Computed values

With r2SCAN, we obtain for MgZnAl2 (space group Pnma) a volume per atom of 18 Å^3/atom.

With r²SCAN+rVV10 shifted to the HSE06 gap, we obtain for the cesium cadmium iridium bromide CsCdIrBr6 (space group P312) a direct-transition absorption onset at α = 1 × 10⁴ cm⁻¹ of 3.49 eV, a theoretical excess of the optical onset over the energy gap of 0.07 eV, a direct-transition absorption onset at α = 10 × 10⁴ cm⁻¹ of 3.65 eV, a direct-transition absorption coefficient α(589 nm) of 0.00 per μm and a photovoltaic efficiency limit of a 0.5 μm film from direct optical transitions of 1.3 %.

Calculations on the radium iron nitride RaFeN3 (space group Cmcm) with r²SCAN shifted to the HSE06 gap yield a refractive index at 589 nm for light polarized along a of 4.53, a refractive index along the b axis at 589 nm of 3.01 and a refractive index n in the crystallographic c direction at λ = 589 nm of 3.35.

With r²SCAN+rVV10, we obtain for the rubidium cerium copper telluride Rb2CeCu3Te5 (space group C2/m) a theoretical electronic band gap of 0.0 eV.

Calculations on NS3Te3Y8 (space group R-3m) with r²SCAN+rVV10 yield an absorptive part of the interband relative permittivity at 3 eV of 5.2 and an absorptive part of the interband relative permittivity at 5 eV of 5.8.

With r²SCAN+rVV10 shifted to the HSE06 gap, we obtain for Br2ClNd (space group Cmcm) a refractive index at 589 nm for light polarized along a of 2.09, a refractive index along the b axis at 589 nm of 1.98 and a refractive index n in the crystallographic c direction at λ = 589 nm of 2.09.

Calculations on the strontium titanium vanadium oxide SrTiVO5 (space group C2/c) with r²SCAN+U (remark: elastically unstable) yield a 44 component of the elastic stiffness tensor in Voigt notation of 12.2 GPa, a 55 component of the elastic stiffness tensor in Voigt notation of 73.9 GPa, a 66 component of the elastic stiffness tensor in Voigt notation of 39.5 GPa, a 15 component of the elastic stiffness tensor in Voigt notation of 44.0 GPa, a 25 component of the elastic stiffness tensor in Voigt notation of 2.4 GPa and a 35 component of the elastic stiffness tensor in Voigt notation of -14.7 GPa.

With r²SCAN+rVV10 shifted to the HSE06 gap, we obtain for Ba(OH)Cl·4H2O (space group P-1) a direct-transition absorption onset at α = 1 × 10⁴ cm⁻¹ of 6.61 eV, a theoretical excess of the optical onset over the energy gap of 0.20 eV, a direct-transition absorption onset at α = 10 × 10⁴ cm⁻¹ of 7.21 eV, a direct-transition absorption coefficient α(589 nm) of 0.00 per μm and a photovoltaic efficiency limit of a 0.5 μm film from direct optical transitions of 0.0 %.

Calculations on the calcium europium zirconium oxide Ca3EuZr4O12 (space group Pm) with r²SCAN shifted to the HSE06 gap yield a refractive index at 589 nm for light polarized almost perpendicular to the bc plane of 2.37, a refractive index along the b axis at 589 nm of 2.40 and a principal index of refraction at λ = 589 nm with vibration direction 9° from c of 2.47.

With r²SCAN + spin-orbit coupling, we obtain for C12H12O4 (space group P21) a SOC-corrected r2SCAN band gap of 2.09 eV.

Calculations on C17H11N3O3 (space group P21) with r²SCAN+rVV10 yield a volume per atom of 9 Å^3/atom.

With r2SCAN, we obtain for As4HfNi2Pd2Zr2 (space group Pm) a ρλ along the worst axis of 207 ×10⁻¹⁶ Ω m².